Simulation summary

Within LAK, orthorhombic KBa2BiO5 (space group Immm, #71) ((010) plane strained biaxially by -0.5%) is found to have a strain energy of 0.837 meV atom⁻¹ and a direction-averaged in-plane stress σ_ip (positive for tension) of -0.848 GPa. Within HSE06, ZnPb3O4 (space group Amm2) is found to have a computed direct band gap of 1.422 eV and a median optical transition energy E_med of 6.022 eV.